First-principles data

compound	symmetry	case	method	remark	result
VReSi4(100) surface	C2/m, #12	15.3-Å-thick slab	DFT (PBE)	-	density of states N(E) averaged over approximately E_F ± 0.2 eV 0.416 states/eV per atom
Co	-	(111) film, around 10 Å in thickness	DFT (PBEsol)	doubtful: a missing or small moment may come from starting with too little spin, or none	density of states N(E) averaged over approximately E_F ± 0.2 eV 2.527 states/eV per atom
TiSeTe	P3m1, #156	-	PBE+rVV10L	-	density of states N(E) averaged over approximately E_F ± 0.2 eV 0.423 states/eV per atom; mean carrier speed at the Fermi energy 3.897 10⁵ m/s
TaB	Fm-3m, #225	-	DFT (PBEsol)	-	density of states N(E) averaged over approximately E_F ± 0.2 eV 0.188 states/eV per atom; mean carrier speed at the Fermi energy 6.185 10⁵ m/s